Relaxed structures from a DFT study of these cases:
- N on Si's site with added H near the interface of pseudomorphic Si0.5Ge0.5 on Si(001)
- N on Si's site near the interface of pseudomorphic Si0.5Ge0.5 on Si(001)

They can include metastable forms and reference structures, such as a clean host or a free molecule. Learned potentials proposed many of the starting structures, and made any amorphous part.

A periodic cell (Ge60NSi179, net moment 1 μB), relaxed in r2SCAN:
240
Lattice="12.174 0 0 0 12.174 0 0 0 33.1968" pbc="T T T"
Ge 7.905 0.607 0.697
Si 11.585 1.83 0.68
Si 3.038 3.033 0.735
Si 6.665 4.278 0.678
Ge 10.339 5.482 0.675
Ge 1.828 6.681 0.723
Si 5.46 7.975 0.696
Ge 9.114 9.173 0.71
Ge 0.626 10.324 0.706
Si 4.263 11.583 0.731
Ge 0.021 0.031 2.119
Si 3.648 1.216 2.119
Ge 7.245 2.463 2.115
Ge 10.992 3.637 2.107
Si 2.41 4.825 2.12
Ge 6.069 6.119 2.063
Ge 9.781 7.326 2.139
Si 1.224 8.507 2.131
Si 4.888 9.772 2.104
Si 8.477 10.971 2.134
Si 1.86 0.617 3.523
Si 5.442 1.795 3.526
Ge 9.123 3.046 3.529
Si 0.624 4.261 3.529
Ge 4.227 5.478 3.511
Ge 7.896 6.732 3.537
Si 11.633 7.884 3.527
Ge 3.054 9.151 3.518
Si 6.68 10.366 3.52
Ge 10.316 11.561 3.516
Si 6.078 -0.001 4.91
Si 0.022 6.066 4.899
Si 3.645 7.306 4.912
Si 7.284 8.564 4.908
Ge 10.99 9.703 4.916
Si 2.463 11.003 4.915
Ge 9.723 1.214 4.999
Ge 1.222 2.429 4.952
Ge 4.862 3.619 4.954
Ge 8.495 4.874 4.974
Si 7.851 0.612 6.337
Ge 1.844 6.655 6.324
Ge 5.473 7.898 6.301
Ge 9.122 9.086 6.334
Ge 0.644 10.412 6.347
Si 4.265 11.591 6.288
Si 11.577 1.812 6.384
Si 3.037 3.05 6.375
Si 6.688 4.214 6.366
Ge 10.394 5.473 6.359
Si 7.269 2.406 7.731
Si 10.994 3.62 7.738
Ge 4.851 9.771 7.712
Ge 8.552 10.982 7.735
Si 0.009 0.033 7.795
Ge 3.658 1.208 7.755
Si 2.465 4.842 7.76
Ge 6.083 6.045 7.766
Si 9.722 7.273 7.77
Ge 1.201 8.513 7.751
Ge 9.139 2.998 9.097
Si 7.925 6.68 9.136
Si 1.823 0.609 9.175
Si 5.488 1.85 9.155
Ge 0.634 4.226 9.172
Si 4.248 5.43 9.165
Ge 11.528 7.885 9.201
Ge 3.034 9.141 9.191
Ge 6.702 10.355 9.158
Si 10.386 11.536 9.153
Si 4.84 3.622 10.547
Ge 8.522 4.853 10.529
Ge 6.114 0.047 10.585
Ge 9.755 1.164 10.575
Si 1.271 2.403 10.59
Si 0.038 6.055 10.585
Ge 3.66 7.25 10.593
Ge 7.316 8.483 10.574
Si 10.922 9.74 10.568
Si 2.405 10.985 10.551
Si 7.945 0.595 12.02
Ge 11.626 1.776 12.005
Si 3.06 3.03 11.975
Ge 6.676 4.195 11.961
Ge 10.377 5.448 11.969
Si 1.826 6.624 11.988
Si 5.494 7.866 11.976
Si 9.131 9.161 11.967
Ge 0.591 10.35 11.958
Ge 4.223 11.584 11.961
Si 3.653 1.234 13.366
Si 7.34 2.396 13.388
Si 2.443 4.83 13.38
Ge 6.063 6.051 13.408
Ge 9.706 7.313 13.364
Ge 1.223 8.473 13.364
Ge 4.895 9.709 13.351
Si 8.569 10.956 13.371
Si 0.014 12.124 13.437
Ge 10.955 3.607 13.45
Ge 1.876 0.57 14.802
Ge 5.486 1.808 14.777
Si 9.091 2.992 14.827
Si 0.648 4.244 14.775
Si 4.228 5.437 14.807
Si 7.922 6.62 14.773
Ge 11.541 7.925 14.819
Ge 3.076 9.064 14.814
Ge 6.744 10.35 14.782
Si 10.362 11.529 14.783
Ge 9.684 1.129 16.244
Ge 1.217 2.432 16.209
Si 4.864 3.642 16.176
Si 8.524 4.83 16.168
Ge 0.033 6.049 16.198
Si 3.681 7.244 16.212
Ge 7.343 8.444 16.172
Si 10.953 9.765 16.213
Si 6.083 12.158 16.198
Ge 2.517 10.907 16.294
Si 6.698 4.22 17.527
Si 10.343 5.425 17.548
Si 11.541 1.795 17.59
Si 3.078 3.027 17.578
Si 1.871 6.689 17.588
Si 5.503 7.874 17.576
Si 9.149 9.106 17.581
Si 0.596 10.336 17.592
Si 7.821 0.47 17.675
Si 4.407 11.509 17.691
Si 3.642 1.19 18.942
Si 7.275 2.401 18.919
Si 10.941 3.627 18.932
Si 2.458 4.855 18.937
Si 6.118 6.042 18.902
Si 9.803 7.275 18.894
Si 1.323 8.546 18.933
Si 12.073 12.131 18.946
Si 5.24 9.702 19.063
Si 8.241 10.707 19.064
N 6.848 9.884 19.941
Si 7.941 6.712 20.236
Si 1.771 0.593 20.279
Si 5.442 1.868 20.298
Si 9.099 3.042 20.277
Si 0.606 4.259 20.275
Si 4.278 5.501 20.284
Si 11.627 7.924 20.27
Si 3.205 9.188 20.284
Si 10.182 11.506 20.29
Si 7.246 8.709 21.299
Si 9.706 1.217 21.639
Si 1.205 2.437 21.637
Si 8.514 4.892 21.626
Si 0.006 6.093 21.633
Si 3.651 7.327 21.635
Si 10.961 9.744 21.628
Si 2.448 10.971 21.636
Si 6.035 0.152 21.744
Si 4.858 3.691 21.659
Si 5.518 8.034 22.863
Si 9.037 9.2 22.86
Si 7.901 0.663 23.029
Si 11.543 1.839 22.986
Si 3.026 3.068 22.998
Si 6.694 4.304 22.995
Si 10.336 5.504 22.98
Si 1.822 6.717 22.992
Si 0.61 10.367 22.984
Si 4.232 11.614 23.022
Si 12.166 0.02 24.348
Si 10.944 3.678 24.346
Si 6.105 6.187 24.28
Si 9.67 7.364 24.272
Si 1.203 8.544 24.346
Si 4.866 9.77 24.328
Si 8.505 10.978 24.33
Si 3.632 1.263 24.377
Si 7.296 2.493 24.377
Si 2.427 4.899 24.353
Si 1.804 0.644 25.722
Si 5.47 1.864 25.72
Si 9.13 3.081 25.727
Si 0.595 4.293 25.708
Si 4.275 5.541 25.665
Si 7.904 6.735 25.693
Si 11.513 7.956 25.664
Si 3.039 9.155 25.694
Si 6.685 10.374 25.7
Si 10.333 11.583 25.699
Si 12.138 6.13 27.045
Si 6.08 0.026 27.067
Si 9.731 1.238 27.069
Si 1.202 2.473 27.078
Si 4.871 3.709 27.052
Si 8.513 4.91 27.07
Si 3.641 7.333 27.058
Si 7.293 8.55 27.066
Si 10.94 9.764 27.066
Si 2.43 10.982 27.06
Si 7.903 0.63 28.431
Si 11.556 1.849 28.436
Si 3.043 3.087 28.418
Si 6.69 4.289 28.432
Si 10.337 5.509 28.434
Si 1.804 6.729 28.41
Si 5.466 7.931 28.423
Si 9.116 9.155 28.434
Si 0.604 10.371 28.419
Si 4.253 11.589 28.425
Si 0.006 0.022 29.79
Si 3.647 1.25 29.78
Si 7.292 2.453 29.796
Si 10.947 3.675 29.795
Si 2.422 4.905 29.783
Si 6.071 6.108 29.794
Si 9.722 7.328 29.799
Si 1.21 8.551 29.787
Si 4.861 9.757 29.781
Si 8.512 10.982 29.799
Si 11.557 7.937 31.145
Si 10.352 11.589 31.147
Si 1.835 0.627 31.159
Si 5.461 1.847 31.16
Si 9.122 3.057 31.155
Si 0.611 4.273 31.151
Si 4.247 5.501 31.162
Si 7.892 6.714 31.159
Si 3.043 9.15 31.151
Si 6.678 10.366 31.151
Si 6.051 0.008 32.514
Si 9.761 1.237 32.518
Si 1.23 2.45 32.529
Si 4.837 3.665 32.534
Si 8.478 4.871 32.508
Si 0 6.106 32.488
Si 3.662 7.335 32.522
Si 7.273 8.54 32.516
Si 10.952 9.762 32.501
Si 2.469 10.976 32.524

A periodic cell (Ge60NSi179, charge +1), relaxed in r2SCAN:
240
Lattice="12.174 0 0 0 12.174 0 0 0 33.1968" pbc="T T T"
Ge 7.916 0.603 0.697
Si 11.598 1.825 0.684
Si 3.054 3.029 0.74
Si 6.685 4.27 0.678
Ge 10.354 5.478 0.674
Ge 1.843 6.678 0.724
Si 5.474 7.969 0.696
Ge 9.125 9.169 0.707
Ge 0.637 10.32 0.706
Si 4.276 11.578 0.732
Ge 0.024 0.027 2.12
Si 3.652 1.211 2.121
Ge 7.25 2.457 2.116
Ge 10.996 3.634 2.108
Si 2.416 4.823 2.12
Ge 6.075 6.112 2.06
Ge 9.784 7.322 2.135
Si 1.228 8.503 2.13
Si 4.892 9.766 2.103
Si 8.478 10.966 2.132
Si 1.86 0.615 3.523
Si 5.443 1.795 3.525
Ge 9.125 3.045 3.528
Si 0.627 4.261 3.528
Ge 4.23 5.479 3.508
Ge 7.898 6.732 3.533
Si 11.634 7.882 3.522
Ge 3.055 9.151 3.516
Si 6.678 10.366 3.517
Ge 10.315 11.559 3.511
Si 6.068 -0.001 4.909
Ge 1.215 2.429 4.95
Si 0.015 6.067 4.895
Si 3.637 7.307 4.91
Si 7.273 8.564 4.903
Ge 10.979 9.701 4.909
Si 2.453 11.002 4.914
Ge 9.714 1.213 4.995
Ge 4.852 3.621 4.95
Ge 8.484 4.875 4.971
Si 7.837 0.617 6.33
Ge 1.835 6.658 6.321
Ge 5.463 7.903 6.3
Ge 9.11 9.089 6.326
Ge 0.629 10.41 6.34
Si 4.251 11.595 6.286
Si 11.564 1.813 6.377
Si 3.026 3.053 6.372
Si 6.672 4.223 6.361
Ge 10.384 5.476 6.351
Si 7.244 2.415 7.721
Si 10.973 3.623 7.729
Ge 1.179 8.514 7.748
Ge 4.827 9.774 7.709
Ge 8.525 10.986 7.725
Si 12.158 0.031 7.785
Ge 3.635 1.211 7.754
Si 2.447 4.846 7.757
Ge 6.061 6.053 7.766
Si 9.702 7.277 7.759
Si 5.465 1.86 9.147
Ge 9.109 3.014 9.079
Si 7.908 6.69 9.129
Si 10.356 11.543 9.14
Si 1.792 0.608 9.165
Ge 0.611 4.229 9.16
Si 4.224 5.443 9.168
Ge 11.504 7.887 9.196
Ge 3.01 9.146 9.191
Ge 6.678 10.363 9.153
Ge 9.703 1.177 10.548
Si 4.814 3.635 10.543
Ge 8.502 4.868 10.524
Si 2.365 10.989 10.549
Ge 6.079 0.057 10.578
Si 1.228 2.401 10.574
Si 0.005 6.052 10.577
Ge 3.618 7.263 10.602
Ge 7.287 8.491 10.566
Si 10.881 9.747 10.553
Si 3.018 3.036 11.945
Ge 0.541 10.36 11.948
Si 7.908 0.606 12.01
Ge 11.559 1.795 11.973
Ge 6.657 4.212 11.951
Ge 10.355 5.45 11.977
Si 1.772 6.638 11.995
Si 5.468 7.874 11.971
Si 9.1 9.169 11.964
Ge 4.187 11.597 11.954
Si 3.608 1.256 13.347
Ge 4.846 9.716 13.336
Si 7.317 2.417 13.379
Si 2.392 4.825 13.353
Ge 6.034 6.065 13.405
Ge 9.682 7.324 13.361
Ge 1.126 8.487 13.373
Si 8.521 10.964 13.362
Si 12.09 12.146 13.395
Ge 10.913 3.603 13.465
Ge 1.768 0.629 14.716
Ge 5.456 1.844 14.75
Si 0.607 4.264 14.776
Si 4.181 5.418 14.761
Si 7.908 6.621 14.766
Ge 3.012 9.066 14.773
Ge 6.703 10.36 14.778
Si 10.299 11.536 14.797
Si 9.051 2.983 14.856
Ge 11.451 7.972 14.891
Si 3.594 7.21 16.133
Ge 2.338 10.944 16.139
Si 6.03 0.018 16.157
Ge 1.186 2.455 16.207
Si 4.845 3.668 16.176
Si 8.5 4.841 16.179
Ge 12.156 6.068 16.209
Ge 7.305 8.444 16.154
Ge 9.622 1.104 16.289
Si 10.787 9.813 16.316
Si 5.415 7.823 17.45
Si 6.676 4.263 17.548
Si 4.203 11.566 17.46
Si 11.516 1.817 17.594
Si 3.072 3.029 17.578
Si 10.297 5.465 17.573
Si 1.838 6.684 17.581
Si 0.537 10.346 17.579
Si 7.742 0.443 17.752
Si 8.95 9.195 17.768
Si 5.026 9.762 18.667
Si 12.156 0.004 18.94
Si 3.683 1.176 18.908
Si 7.275 2.428 18.924
Si 10.935 3.66 18.938
Si 2.465 4.861 18.933
Si 6.101 6.111 18.91
Si 9.754 7.325 18.937
Si 1.302 8.554 18.912
Si 7.355 10.562 19.072
Si 3.236 9.165 20.2
Si 1.858 0.596 20.282
Si 5.546 1.654 20.305
Si 9.093 3.108 20.288
Si 0.619 4.264 20.273
Si 4.315 5.428 20.286
Si 7.88 6.89 20.29
Si 11.627 7.937 20.271
Si 10.354 11.598 20.305
N 7.138 10.502 20.858
Si 9.729 1.258 21.629
Si 1.245 2.434 21.624
Si 4.926 3.56 21.632
Si 8.497 4.989 21.629
Si 0.038 6.105 21.633
Si 3.73 7.315 21.603
Si 7.35 8.873 21.627
Si 10.985 9.768 21.622
Si 2.524 10.936 21.603
Si 6.33 11.928 21.628
Si 5.545 8.005 22.947
Si 7.976 0.631 23.05
Si 11.6 1.832 22.983
Si 3.08 3.04 22.987
Si 6.718 4.279 22.993
Si 10.367 5.506 22.981
Si 1.883 6.719 22.968
Si 9.202 9.168 23.034
Si 0.682 10.358 22.97
Si 4.375 11.525 22.952
Si 0.042 0.003 24.334
Si 3.727 1.202 24.306
Si 10.978 3.671 24.335
Si 2.478 4.886 24.331
Si 6.132 6.143 24.311
Si 1.251 8.528 24.345
Si 7.338 2.468 24.368
Si 9.775 7.315 24.366
Si 4.891 9.742 24.383
Si 8.589 10.981 24.4
Si 1.889 0.612 25.681
Si 5.513 1.842 25.71
Si 9.172 3.058 25.721
Si 0.644 4.28 25.69
Si 4.303 5.516 25.684
Si 7.943 6.707 25.712
Si 11.603 7.928 25.717
Si 3.063 9.141 25.727
Si 6.735 10.359 25.724
Si 10.413 11.581 25.743
Si 1.259 2.447 27.042
Si 6.115 0.014 27.074
Si 9.781 1.235 27.086
Si 4.9 3.679 27.053
Si 8.55 4.881 27.077
Si 0.028 6.097 27.072
Si 3.672 7.311 27.074
Si 7.331 8.529 27.08
Si 10.995 9.746 27.093
Si 2.458 10.972 27.072
Si 7.942 0.62 28.436
Si 11.615 1.843 28.43
Si 3.075 3.067 28.418
Si 6.721 4.266 28.433
Si 10.376 5.49 28.437
Si 1.85 6.705 28.439
Si 5.499 7.917 28.431
Si 9.155 9.14 28.443
Si 0.643 10.365 28.445
Si 4.287 11.579 28.432
Si 0.034 0.018 29.801
Si 3.671 1.235 29.786
Si 7.319 2.438 29.801
Si 10.988 3.662 29.796
Si 2.458 4.88 29.797
Si 6.099 6.089 29.794
Si 9.753 7.311 29.801
Si 1.241 8.537 29.8
Si 4.886 9.744 29.786
Si 8.539 10.97 29.801
Si 11.581 7.928 31.15
Si 10.374 11.584 31.15
Si 1.86 0.62 31.169
Si 5.485 1.837 31.164
Si 9.154 3.046 31.152
Si 0.64 4.263 31.16
Si 4.278 5.485 31.17
Si 7.917 6.702 31.158
Si 3.069 9.14 31.16
Si 6.703 10.357 31.152
Si 9.776 1.23 32.522
Si 1.248 2.443 32.537
Si 4.858 3.653 32.54
Si 8.499 4.86 32.505
Si 0.019 6.099 32.492
Si 3.68 7.323 32.524
Si 7.289 8.529 32.514
Si 10.967 9.756 32.501
Si 2.484 10.967 32.529
Si 6.066 12.172 32.515

A periodic cell (Ge60NSi179, net moment 1 μB), relaxed in r2SCAN:
240
Lattice="12.174 0 0 0 12.174 0 0 0 33.1968" pbc="T T T"
Ge 7.914 0.602 0.698
Si 11.594 1.825 0.682
Si 3.049 3.029 0.738
Si 6.681 4.27 0.678
Ge 10.352 5.477 0.674
Ge 1.84 6.677 0.724
Si 5.472 7.968 0.697
Ge 9.123 9.167 0.708
Ge 0.635 10.319 0.705
Si 4.273 11.579 0.734
Ge 0.023 0.025 2.119
Si 3.65 1.212 2.122
Ge 7.248 2.456 2.118
Ge 10.995 3.632 2.109
Si 2.413 4.821 2.121
Ge 6.075 6.111 2.062
Ge 9.785 7.32 2.137
Si 1.228 8.503 2.131
Si 4.892 9.766 2.105
Si 8.479 10.965 2.133
Si 1.858 0.617 3.525
Si 5.441 1.796 3.528
Ge 9.122 3.046 3.531
Si 0.623 4.261 3.53
Ge 4.227 5.479 3.51
Ge 7.897 6.732 3.536
Si 11.633 7.883 3.526
Ge 3.054 9.152 3.519
Si 6.679 10.366 3.52
Ge 10.315 11.559 3.516
Si 6.07 -0.001 4.911
Si 0.015 6.067 4.899
Si 3.638 7.306 4.913
Si 7.276 8.564 4.907
Ge 10.982 9.701 4.915
Si 2.455 11.003 4.917
Ge 9.714 1.213 4.999
Ge 1.213 2.429 4.953
Ge 4.851 3.621 4.955
Ge 8.486 4.874 4.976
Si 7.838 0.618 6.337
Ge 1.833 6.66 6.325
Ge 5.463 7.905 6.303
Ge 9.11 9.09 6.333
Ge 0.631 10.414 6.346
Si 4.254 11.598 6.291
Si 11.563 1.816 6.384
Si 3.024 3.056 6.377
Si 6.672 4.223 6.367
Ge 10.382 5.478 6.359
Si 7.246 2.415 7.728
Si 10.974 3.624 7.738
Ge 4.833 9.776 7.714
Ge 8.53 10.986 7.731
Si 12.163 0.034 7.793
Ge 3.639 1.214 7.758
Si 2.445 4.848 7.764
Ge 6.062 6.052 7.77
Si 9.701 7.277 7.769
Ge 1.183 8.518 7.754
Ge 9.109 3.015 9.091
Si 7.903 6.69 9.139
Si 10.359 11.546 9.149
Si 1.798 0.614 9.172
Si 5.467 1.865 9.158
Ge 0.609 4.234 9.173
Si 4.223 5.445 9.172
Ge 11.503 7.894 9.199
Ge 3.013 9.151 9.194
Ge 6.681 10.367 9.16
Ge 8.494 4.866 10.536
Ge 6.085 0.059 10.586
Ge 9.71 1.177 10.559
Si 1.239 2.405 10.585
Si 4.815 3.638 10.552
Si 0.003 6.063 10.585
Ge 3.626 7.264 10.605
Ge 7.289 8.494 10.576
Si 10.888 9.749 10.563
Si 2.377 10.994 10.554
Si 7.91 0.612 12.021
Ge 11.57 1.798 11.982
Si 3.029 3.037 11.966
Ge 6.649 4.216 11.975
Ge 10.343 5.47 11.982
Si 1.779 6.639 11.993
Si 5.466 7.881 11.98
Si 9.099 9.178 11.972
Ge 0.552 10.363 11.951
Ge 4.192 11.601 11.963
Si 3.626 1.253 13.37
Si 7.309 2.411 13.397
Ge 10.919 3.619 13.45
Si 2.399 4.833 13.363
Ge 6.034 6.076 13.425
Ge 9.664 7.336 13.381
Ge 1.154 8.488 13.371
Ge 4.858 9.723 13.351
Si 8.527 10.972 13.373
Si 12.115 12.147 13.403
Ge 1.79 0.617 14.74
Ge 5.463 1.82 14.799
Si 9.059 3.014 14.836
Si 0.609 4.262 14.772
Si 4.18 5.431 14.784
Si 7.885 6.662 14.808
Ge 3.023 9.07 14.789
Ge 6.704 10.37 14.788
Si 10.314 11.548 14.787
Ge 11.473 7.966 14.863
Ge 9.662 1.151 16.249
Ge 1.195 2.456 16.206
Si 4.844 3.668 16.186
Si 8.494 4.856 16.176
Ge 12.155 6.062 16.198
Si 3.606 7.228 16.17
Ge 7.286 8.491 16.217
Ge 2.385 10.94 16.186
Si 6.058 12.163 16.224
Si 10.838 9.808 16.274
Si 6.674 4.276 17.546
Si 5.405 7.861 17.532
Si 11.528 1.824 17.593
Si 3.066 3.038 17.584
Si 10.3 5.456 17.565
Si 1.822 6.682 17.582
Si 0.538 10.351 17.58
Si 4.235 11.555 17.555
Si 7.814 0.513 17.703
Si 9.026 9.187 17.709
Si 4.727 9.67 18.814
Si 12.145 0.004 18.941
Si 3.664 1.195 18.932
Si 7.288 2.452 18.915
Si 10.933 3.658 18.939
Si 2.444 4.859 18.938
Si 6.077 6.098 18.922
Si 9.728 7.305 18.917
Si 1.176 8.513 18.911
Si 8.316 10.904 19.267
Si 1.826 0.595 20.284
Si 5.544 1.679 20.28
Si 9.097 3.105 20.294
Si 0.607 4.261 20.283
Si 4.288 5.424 20.291
Si 7.864 6.869 20.267
Si 11.545 7.918 20.289
Si 3.009 9.099 20.264
Si 10.321 11.595 20.32
N 7.141 10.507 20.625
Si 7.331 8.896 21.498
Si 6.335 11.909 21.505
Si 1.24 2.436 21.637
Si 4.922 3.564 21.633
Si 8.497 4.987 21.625
Si 0.015 6.099 21.64
Si 3.682 7.291 21.622
Si 2.475 10.942 21.628
Si 9.758 1.277 21.663
Si 10.991 9.769 21.654
Si 5.538 8.035 22.884
Si 4.39 11.507 22.888
Si 7.949 0.608 22.996
Si 11.596 1.85 23.008
Si 3.077 3.035 22.985
Si 6.714 4.282 22.984
Si 10.354 5.504 22.99
Si 1.855 6.701 22.992
Si 9.149 9.178 22.988
Si 0.653 10.358 23.002
Si 3.739 1.183 24.276
Si 7.327 2.449 24.338
Si 2.467 4.872 24.342
Si 6.126 6.165 24.273
Si 9.746 7.331 24.341
Si 0.032 0.011 24.355
Si 10.976 3.677 24.354
Si 1.243 8.526 24.357
Si 4.89 9.746 24.353
Si 8.57 10.983 24.379
Si 1.894 0.606 25.668
Si 5.507 1.836 25.693
Si 9.155 3.046 25.707
Si 0.637 4.28 25.707
Si 4.302 5.527 25.665
Si 7.928 6.711 25.697
Si 11.579 7.931 25.707
Si 3.066 9.14 25.713
Si 6.723 10.36 25.708
Si 10.39 11.581 25.735
Si 1.263 2.439 27.04
Si 4.9 3.682 27.034
Si 6.11 0.013 27.066
Si 9.768 1.232 27.084
Si 8.535 4.877 27.06
Si 0.017 6.103 27.07
Si 3.672 7.314 27.066
Si 7.322 8.531 27.07
Si 10.981 9.748 27.086
Si 2.461 10.97 27.065
Si 7.931 0.617 28.433
Si 11.61 1.836 28.422
Si 3.075 3.07 28.409
Si 6.713 4.264 28.425
Si 10.363 5.485 28.426
Si 1.844 6.712 28.431
Si 5.495 7.917 28.428
Si 9.145 9.138 28.438
Si 0.638 10.364 28.433
Si 4.283 11.579 28.428
Si 0.03 0.014 29.795
Si 3.67 1.237 29.781
Si 7.314 2.438 29.797
Si 10.983 3.658 29.787
Si 2.454 4.883 29.788
Si 6.095 6.087 29.79
Si 9.745 7.306 29.794
Si 1.239 8.54 29.795
Si 4.884 9.744 29.783
Si 8.534 10.967 29.799
Si 9.149 3.043 31.147
Si 11.576 7.925 31.143
Si 10.371 11.581 31.147
Si 1.856 0.621 31.163
Si 5.48 1.837 31.163
Si 0.635 4.264 31.152
Si 4.273 5.486 31.166
Si 7.912 6.699 31.156
Si 3.066 9.142 31.158
Si 6.698 10.355 31.153
Si 9.774 1.227 32.518
Si 1.244 2.442 32.533
Si 4.854 3.653 32.539
Si 8.498 4.857 32.503
Si 0.017 6.097 32.488
Si 3.678 7.323 32.524
Si 7.287 8.526 32.514
Si 10.965 9.752 32.498
Si 2.483 10.968 32.527
Si 6.064 12.171 32.516
